Simulation summary

Zr2CuSb3 [P-4m2]
functional: r2SCAN
remark: doubtful: the average over energy may be far from the value at the Fermi level itself, and can even change the other way
density of states within about 0.2 eV of the Fermi level: 0.489 states/eV per atom

Sr₂YScPt₄Zn₂ [#21]
functional: r2SCAN
density of states within about 0.2 eV of the Fermi level: 0.475 states/eV per atom

YTaGe [#129], fixed YZrGe cell
functional: r2SCAN+SOC
density of states within about 0.2 eV of the Fermi level: 0.929 states/eV per atom

ScPdSn [#216]
functional: mBEEF
density of states within about 0.2 eV of the Fermi level: 0.865 states/eV per atom
mean Fermi velocity: 3.697 10⁵ m/s

ScAgCuAl [#216]
functional: PBEsol
density of states within about 0.2 eV of the Fermi level: 0.404 states/eV per atom
mean Fermi velocity: 5.726 10⁵ m/s
shear modulus (Hill average): 37.85 GPa
Young's modulus (Hill average): 102.1 GPa
elastic constant C11: 139.0 GPa
elastic constant C12: 99.37 GPa

Hf3AuAl3Si2 [P-62m]
functional: rVV10
density of states within about 0.2 eV of the Fermi level: 0.545 states/eV per atom

Ti3Al [Pm-3m], on the lattice of Ti3In
functional: WC
density of states within about 0.2 eV of the Fermi level: 1.141 states/eV per atom

Ca₂Os₂Ge₂C [#12], [010]–[001] shear strain: +3.6%
functional: r2SCAN
density of states within about 0.2 eV of the Fermi level: 0.323 states/eV per atom
energy relative to the unstrained cell: 4.018 meV/atom
shear stress: 1.968 GPa

ordered Ta₀.₅Nb₀.₅Mn [#123], fixed HfNbMn₂ cell
functional: rev-vdW-DF2
density of states within about 0.2 eV of the Fermi level: 0.319 states/eV per atom

NbRhCu4 [F-43m], at 3 GPa
functional: PBEsol
density of states within about 0.2 eV of the Fermi level: 0.327 states/eV per atom

Ag₄AuSn [#5], [001] axis strained uniaxially by -1.2%
functional: r2SCAN
density of states within about 0.2 eV of the Fermi level: 0.264 states/eV per atom
energy relative to the unstrained cell: 0.747 meV/atom
uniaxial stress, positive in tension: -0.803 GPa

C15 TaV₂ [#227]
functional: mBEEF
density of states within about 0.2 eV of the Fermi level: 1.446 states/eV per atom

Cu₂NiO₂ [#164]
functional: r2SCAN
density of states within about 0.2 eV of the Fermi level: 0.441 states/eV per atom
spin polarisation near the Fermi level: 66.04 %
largest spin moment on one atom: 1.395 μB

MnPd2Ga [Fm-3m]
functional: optB86b-vdW
density of states within about 0.2 eV of the Fermi level: 0.497 states/eV per atom
mean Fermi velocity: 6.177 10⁵ m/s
spin polarisation near the Fermi level: -21.27 %
largest spin moment on one atom: 3.721 μB

PtTe [#166]
functional: LDA (VWN)
density of states within about 0.2 eV of the Fermi level: 0.469 states/eV per atom
mean Fermi velocity: 7.905 10⁵ m/s

Mg₃Rh₃Ge [#166]
functional: HSE06
density of states within about 0.2 eV of the Fermi level: 0.139 states/eV per atom

PtPdSn [C2/m]
functional: optB86b-vdW
density of states within about 0.2 eV of the Fermi level: 0.472 states/eV per atom

Ti₂AlC MAX phase [#194]
functional: HISS
density of states within about 0.2 eV of the Fermi level: 0.231 states/eV per atom

HfZr3C2N2 [Pmmm]
functional: r2SCAN
density of states within about 0.2 eV of the Fermi level: 0.228 states/eV per atom

Pb2Fe2OS2F2 [I4/mmm], on the lattice of Ba2Fe2OS2F2
functional: LDA
density of states within about 0.2 eV of the Fermi level: 0.530 states/eV per atom
spin polarisation near the Fermi level: -62.95 %
largest spin moment on one atom: 3.352 μB

L12 Pt₃Sn, (111) biaxial strain, ε = +1%
functional: LDA
density of states within about 0.2 eV of the Fermi level: 0.307 states/eV per atom
mean Fermi velocity: 3.132 10⁵ m/s
energy relative to the unstrained cell: 3.356 meV/atom
mean in-plane stress, positive in tension: 3.263 GPa

VWRhPt [#47], [100]–[001] shear strain: +4.5%
functional: PBEsol+SOC
density of states within about 0.2 eV of the Fermi level: 0.582 states/eV per atom
mean Fermi velocity: 5.377 10⁵ m/s

ZrTaIr₆ [#123]
functional: LDA
density of states within about 0.2 eV of the Fermi level: 0.517 states/eV per atom

PdSn₂ [#58]
functional: HSE06
density of states within about 0.2 eV of the Fermi level: 0.350 states/eV per atom